Calculated properties

Compound, Space group, System, Functional, Result
cuprous oxide (Cu₂O), #224, "(1 1 1) face, 9.8 Å film", GGA-PBEsol, average distance from each atom to its closest neighbor 1.829 Å; slab thickness between the outermost nuclei 8.641 Å; shortest interatomic distance 1.807 Å
HfNiSi, -, "(110) film, about 10 Å thick (on the ordered crystal's own axes), with Sc for the outermost Hf", GGA-PBEsol, average distance from each atom to its closest neighbor 2.392 Å; thickness between the outermost atoms 8.231 Å; substituent–host nearest-neighbor distance in the film 2.415 Å